Within DFT-r2SCAN, trigonal Sc₂Pd₃In (space group P3̄m1) is found to have a 3d-projected local density of states at the Fermi level per eV per scandium atom of 0.68, a 4d-projected local density of states at the Fermi level per eV per palladium atom of 0.23, a 5s-projected local density of states at the Fermi level per eV per indium atom of 0.050 and a 5p-projected local density of states at the Fermi level per eV per indium atom of 0.59.
Within DFT-r2SCAN, monoclinic CrFeCoNi (space group Pm) is found to have an average Bader volume per Cr atom of 10.3 Å^3, an average Bader volume per Fe atom of 11.6 Å^3, an average Bader volume per Co atom of 11.9 Å^3 and an average Bader volume per Ni atom of 12.1 Å^3.